We ran HSE06 on a vacancy of O in α-quartz SiO2 in P3221 (charge +1, spin 1/2, about C1 symmetry, nucleus: O with 2 Si at 1.61 to 1.62 Å, 1.62 Å from the atom with the most spin, the 3rd highest in isotropic coupling's size of 3 such) (remark: this charge is never the stable one) and found that its integrated p spin density inside the atomic PAW sphere is 0.055 electrons.

When Co_In in InSb (each chemical potential set to the energy per atom of the pure element) is calculated with r2SCAN+rVV10 with HSE06 band edges (remark: an unsure finite-size correction; not checked against measurements), the defect formation enthalpy with the Fermi energy at midgap is 1.70 eV and the ground-state defect charge for E_F − E_V = E_g/2 is -1 e.

When the bond scission of adsorbed CH₃N(CH)CH₃ that gives CH₃N(C)CH₃* and H* on cobalt (0001) is calculated with r2SCAN+rVV10//rev-vdW-DF2 (remark: not checked against measurements), the reaction energy relative to isolated adsorbed species, without coadsorbate interactions is -0.56 eV.

We ran r2SCAN+rVV10 on the reaction GeH4 → GeH3* + H* on a-Al₂O₃ slab with 7.2 surface OH per nm² (surface cell area 1.11 nm²) (remark: this method missed its lab check on barriers; includes a surface proton's move; one patch of a glass that a learned potential made; the slab has a lower form) and found that its activation energy from the adsorbed state is 1.42 eV.

We ran r2SCAN with half a core hole on an O atom (neighbours Ga at 1.86 Å (which has 4 O), Ga at 1.88 Å (4 O), Zn at 1.95 Å (4 O); 2.39 Å from the defect) at an O vacancy (charge 0; the missing O was bonded to 2 In, 1 Ga and 1 Zn; nearest metals In at 1.8 Å, In at 1.9 Å, Ga at 2.2 Å, Zn at 2.5 Å and Ga at 3.6 Å) in non-crystalline In–Ga–Zn oxide with [In]:[Ga]:[Zn] = 1:3:2 (remark: such values missed their lab check; a learned potential made the glass) and found that its O K-edge XANES onset shift (same atom, with defect minus without) is 0.17 eV and its O K-edge absorption centroid shift relative to the same atom without the defect is -0.01 eV.

We ran transition-state theory on optB88-vdW//r2SCAN+rVV10 on the reaction HfCp(NMe2)3 → C11H22HfN3* + H* (by C-H scission; HfCp(NMe2)3 = (cyclopentadienyl)tris(dimethylamido)hafnium) at a full inhibitor layer of iodoethane (bound by EtI → C2H5* + I*; 2.7 per nm²) on bare Cu(111) (1.48 nm² cell, gas at 10 Pa) (remark: not checked against measurements; a product has no bond to the surface, and might desorb; an unconfirmed saddle; assumes that the H is carried off; the inhibitors move aside, over an unknown barrier; with estimated vibrations) and found that its log10 of the net rate per site in s⁻¹ at 150 °C, ignoring competing reactions is -0.9, its log10 of the net rate per site in s⁻¹ at 250 °C, ignoring competing reactions is -1.2 and its log10 of the net rate per site in s⁻¹ at 350 °C, ignoring competing reactions is -1.4.

We ran rev-vdW-DF2 on CH3I adsorbed on N-terminated ε-TaN(10-11) (remark: this method missed its lab check on binding energies) and found that its adsorption free energy in the harmonic approximation at 200 °C and 10 Pa is -0.36 eV, its adsorption free energy in the harmonic approximation at 300 °C and 10 Pa is -0.14 eV and its adsorption free energy in the harmonic approximation at 400 °C and 10 Pa is 0.08 eV.

When the gas-phase dissociation SnEtCl3 → SnCl3 + C2H5 is calculated with ωB97M-V//ωB97X-D3(BJ) (remark: not checked against measurements), the 0 K bond dissociation energy is 2.77 eV.

We ran LAK on r2SCAN geometries on an O atom (bonded to 1 In, 1 Ga and 2 Zn; 3.29 Å from the defect) at interstitial H (charge +1; as a hydroxyl; nearest metals Zn at 2.3 Å, Ga at 2.4 Å, Zn at 2.8 Å, Zn at 2.9 Å and Zn at 3.1 Å) in low-density a-InGaZnO₄ model with ρ = 5.53 g·cm⁻³ (remark: such values missed their lab check; a learned potential made the glass; the sign means little, as η is near 1) and found that its NQCC C_Q for ¹⁷O is 2.43 MHz.

When bcc Mo Σ3(111)[11̄0] STGB (interstitial H at the boundary) (hydrogen at an areal density of one atom per 0.17 nm² of interface, tensile loading normal to the interface at 0 K, no transverse strain allowed, 30-site bicrystal with a minimum width of 4.5 Å and interfaces 14 Å apart) is calculated with RPBE (remark: not checked against measurements; usually a few % past an instability), the theoretical tensile strength from the maximum of the normal stress–strain curve is 29.8 GPa.

We ran B3LYP-D4/C-PCM on the first transition state in the aqueous cleavage of the Si-H bond of Si(SiH3)(PH2)(OH)-H (a cluster model of silicon with phosphorus) by HF2⁻ (3 further explicit waters, etchant at 1 mol/L, associative path; at this point: Si-F forms) and found that its silicon–hydrogen separation along the bond to the leaving group is 1.505 Å, its imaginary frequency magnitude is 106 1/cm, its interatomic distance r(Si-F) for the developing bond is 2.287 Å and its angle between the forming bond and the leaving-group bond is 175 deg.

We ran ωB97M-V//ωB97X-D3(BJ) on gaseous Ir(SiH3)(CO)2 (name: dicarbonyl(silyl)iridium) and found that its C 2p contribution to the orbital occupied by the extra electron at the optimized anion geometry is 33 %, its Ir 5d contribution to the orbital occupied by the extra electron at the optimized anion geometry is 16 %, its O 2p contribution to the orbital occupied by the extra electron at the optimized anion geometry is 14 %, its Si 3p contribution to the orbital occupied by the extra electron at the optimized anion geometry is 14 %, its Ir 6s contribution to the orbital occupied by the extra electron at the optimized anion geometry is 8 % and its Si 3s contribution to the orbital occupied by the extra electron at the optimized anion geometry is 5 %.

We ran CCSD(T)//ωB97X-D3(BJ) on the vapor-phase elimination of atomic H from InH₂(AsH₃) to give InH(AsH₃) (remark: not checked against measurements) and found that its 0 K bond dissociation energy is 1.48 eV.

When an O atom (bonded to 2 In and 1 Ga; 3.12 Å from the defect) at interstitial H (charge -1; as H on metal; nearest metals Ga at 1.6 Å, Ga at 2.5 Å, Ga at 2.5 Å, In at 2.9 Å and Ga at 3.2 Å) in amorphous In-Ga oxide (In:Ga = 1:1) is calculated with HSE06 on r2SCAN geometries (remark: such values missed their lab check; a learned potential made the glass; usually not the lowest form at this charge), the NQCC C_Q for ¹⁷O is 5.91 MHz.

We ran r2SCAN ΔSCF on r2SCAN+rVV10 geometries on an N atom (in C2H6N; bonded to 2 C, and to Si of the surface) of reacted Sn(NMe2)4 (split into C2H6NSn (on Si and Ti), 2 × C2H6N (on Ti) and C2H6N (on Si)) on bare C54-TiSi2(001) (coverage 0.64 per nm²) (remark: not checked against measurements; the thin slab distorts; the surface is metastable, as it has a lower form; other products may be lower) and found that its N 1s BE shift vs. N bonded to 2 C and Sn in Sn(NMe2)4(g) (WF of adsorbate-free surface added) is -1.11 eV, its N 1s core-level shift excluding final-state screening (vs. N coordinated to 2 C and one Sn in Sn(NMe2)4 gas, adsorbate-free substrate work function added) is 0.66 eV and its final-state (screening) part of the N 1s shift (relative to N bonded to 2 C and Sn in gaseous Sn(NMe2)4, after adding the adsorbate-free surface's work function) is -1.77 eV.

When an Cs adatom on free-standing bicrystalline graphene with a pentagon-heptagon tilt boundary, θ = 21.8° (adatom at its binding site) is calculated with r2SCAN+rVV10, the Bader partial charge of cesium is 0.90 e and the closest Cs–C distance is 3.11 Å.